DFT results

Crystal & Case & Theory & Remark & Thermodynamically stable charge state at E$_F$ = E$_{VBM}$ of orthorhombic HfO$_2$ [e] & Most stable charge state for E$_F$ at the conduction band minimum of orthorhombic HfO$_2$ [e] \\
\hline
hydrogen at an interstitial site near the junction of orthorhombic-phase HfO$_2$(100) and amorphous SiO$_2$ & 4.0 Å into orthorhombic HfO$_2$ from interface 2, bonded to 1 O in charge state +1 and to 3 Hf in charge state -1 & HSE06 & one site in one model; shallow levels aren't counted & 1 & -1 \\